First-principles data

rhombohedral CsCu3O2 (space group R-3m, No. 166) by r²SCAN+U+rVV10 -> net magnetic moment 0.00 μB/atom
NaAl2TaN4 (space group P-3m1) by r²SCAN+rVV10 -> net magnetic moment 0.00 μB/atom
orthorhombic AlGeVO5 (space group Pnma, No. 62) by DFT-r2SCAN -> net magnetic moment 0.00 μB/atom
NaY3SiS7 (space group P63) by DFT-r2SCAN -> net magnetic moment 0.00 μB/atom
Sc2Te3 (space group P-31c) by r²SCAN+rVV10 -> net magnetic moment 0.00 μB/atom
HoGaO3 (space group P63cm) by r²SCANh (remark: 4f moments left out) -> net magnetic moment 0.00 μB/atom
trigonal HfFe3Al2 (space group P-3m1, No. 164) by DFT-r2SCAN -> net magnetic moment 0.00 μB/atom
tetragonal ordered CuSe0.25S0.75 (space group P4mm, No. 99) by r²SCAN+rVV10 -> net magnetic moment 0.00 μB/atom
rhombohedral Co3Ge2 (space group R-3m, No. 166) by DFT-r2SCAN -> net magnetic moment 0.00 μB/atom
TiP-type ZrAs by DFT-r2SCAN -> net magnetic moment 0.00 μB/atom
tetragonal TaNiPd (space group P4/nmm, No. 129) by OFR2 -> net magnetic moment 0.00 μB/atom
monoclinic LiAg3O4 (space group P2_1/c, No. 14) by DFT-r2SCAN -> net magnetic moment 0.00 μB/atom
Zr3Pt (space group Pm-3n) by DFT-r2SCAN -> net magnetic moment 0.00 μB/atom
trigonal Ac3FeAl2O9 (space group P-3m1, No. 164) by r²SCAN+U -> net magnetic moment 0.00 μB/atom
monoclinic TaMoAu (space group C2/m, No. 12) by DFT-r2SCAN -> net magnetic moment 0.00 μB/atom
hexagonal CsNi12Ge4Te8 (space group P-6m2, No. 187) by r²SCAN+rVV10 -> net magnetic moment 0.00 μB/atom